First-principles data

We ran DFT (r2SCAN) on PrFeSi (space group P4/nmm, #129) and found that its bulk modulus is 74 GPa.